transition-state theory on ωB97M-V//r2SCAN+rVV10 predicts that diethyl disulfide adsorbed on SiOCH, modeled as methylated amorphous SiO2 with 2.8 Si-CH3 and 1.4 OH per nm² (1.45 nm² surface unit cell, gas-phase pressure of 10 Pa) (remark: not checked against measurements; one patch of a glass that a learned potential made; the slab may have a lower form) has a log10 of the equilibrium fractional coverage by the intact molecule, ignoring reactions (250 °C) of -6.2.